When Sr3CeS7 [Imm2] is calculated with r²SCAN+rVV10, the net magnetic moment μ is 0.00 Bohr magnetons per atom.
We ran DFT-PBEsol on ordered Hf0.25Zr0.75N [No. 166] and found that its G-modulus is 162 GPa and its Young's modulus E is 406 GPa.
We ran DFT-HSE06 on CuAu-ordered GaAlAs2 [P-4m2] and found that its theoretical Eg^dir is 1.91 eV and its theoretical E_gap with SO coupling is 1.73 eV.
When Ca3SnTe4 [No. 123] is calculated with DFT-HSE06, the volume is 32.5 Å³/atom.
We ran HISS on chalcopyrite cadmium tin phosphide [No. 122] and found that its theoretical HISS band gap is 1.58 eV and its offset of the lowest direct gap above the band gap calculated with HISS is 0.00 eV. As measured, it has a band gap of 1.2 eV.
We ran revTPSS on ZrCu4Si2 [No. 136] and found that its volume is 13.2 Å³/atom.
We ran DFT-HSE06 on alpha-MnMoO4-type chromium orthovanadate [No. 12] (remark: without scattering by spins) and found that its HSE06 lattice thermal conductivity in the a direction at 300 K from the phonon BTE is 11.56 W/m·K, its lattice contribution to the thermal conductivity along b at 300 K (Boltzmann transport, HSE06 hybrid functional) is 10.29 W/m·K, its HSE06 lattice thermal conductivity κ_lat in the c direction at 300 K from the phonon Boltzmann equation is 12.29 W/m·K, its directionally averaged lattice thermal conductivity κL of the isotopically pure crystal at 300 K from the HSE06 phonon BTE is 11.51 W/m·K and its κL along the highest-κL direction (BTE, HSE06, 300 K) is 12.77 W/m·K.
We ran linear response in r²SCAN on BaPdGe2 [No. 63] and found that its electron-phonon coupling parameter λel-ph is 0.77.
We ran DFT-r2SCAN on Mo7Tc [P4/mmm] and found that its relative spread of the superconducting gap Δk across the Fermi surface in r2SCAN is 39 %, its clean-limit coherence length (r2SCAN) is 35 nm, its λL (clean limit, r2SCAN) is 40 nm, its λep⟨(ħω)²⟩ with the r²SCAN functional is 425 meV² and its Allen-Dynes logarithmic average frequency ωln calculated with the r2SCAN functional is 21.3 meV.
When PuIr3B2 [No. 191] is calculated with DFT-r2SCAN, the G-modulus is 145 GPa and the Young's modulus E is 368 GPa.
When perovskite Mn2CrSbO6 is calculated with Boltzmann equation in r²SCAN (remark: without scattering by spins), the max/min LTC anisotropy at 300 K (DFT-r2SCAN + BTE) is 1.28, the smallest eigenvalue of the κL tensor at 300 K (r2SCAN-BTE) is 3.81 W/m·K and the mean phonon thermal conductivity at 300 K calculated with the r2SCAN functional is 4.22 W/m·K.
We ran Boltzmann equation in the hybrid HSE06 on wurtzite-derived Mg2SbN3 [No. 36] and found that its relative coherence contribution to the lattice thermal conductivity at 300 K (BTE, HSE06) is 0.38 %, its max-to-min anisotropy ratio of the phonon thermal conductivity at 300 K from HSE06 BTE calculations is 1.27, its lattice thermal conductivity along the least conductive direction at 300 K (BTE, HSE06) is 38.09 W/m·K, its average phonon broadening relative to mode frequency at 300 K from the BTE with the HSE06 hybrid functional is 0.49 %, its HSE06-BTE ⟨κl⟩ at 300 K is 41.75 W/m·K and its κl,avg (HSE06, T = 300 K, grain size 50 nm) is 11.5 W/m·K.